We ran hybrid DFT (HSE06) on the (100) orthorhombic Ge9C surface (space group Imm2, orthorhombic) (3.8 Å thick layer) (remark: doubtful: it includes the strain energy of another functional's geometry) and found that its surface energy σ is 0.77 J/m². When the (001) monoclinic In3Se2S2 surface (space group C2/m, monoclinic) (13.3 Å thick layer) is calculated with r²SCAN+SOC (remark: doubtful: it includes the strain energy of another functional's geometry), the surface energy σ is 0.26 J/m². When the (101) surface of K2SCl4Br2 (space group I4/m) (11.3 Å film) is calculated with hybrid DFT (HSE06), the surface energy σ is 0.06 J/m². We ran DFT (r2SCAN) on the (110) surface of CdSiN2 (space group I-42d) (6.7 Å film) and found that its surface energy σ is 1.98 J/m². We ran hybrid DFT (HSE06) on the (10-10) trigonal KBiS2 surface (space group P-3m1, trigonal) (10.5 Å thick layer) (remark: doubtful: it includes the strain energy of another functional's geometry) and found that its surface energy σ is 0.28 J/m². We ran DFT (PBEsol) on the (101) tetragonal Sr2La4Sn3O2 surface (space group I4/mmm, tetragonal) (9.7 Å thick layer) and found that its surface energy σ is 0.76 J/m². We ran DFT (r2SCAN) on the (110) tetragonal Ti5Rh4Pt surface (space group P4/mmm, tetragonal) (4.1 Å thick layer) and found that its surface energy σ is 2.01 J/m². We ran DFT (r2SCAN) on the (110) orthorhombic La2RhSn4 surface (space group Amm2, orthorhombic) (6.5 Å thick layer) and found that its surface energy σ is 0.80 J/m².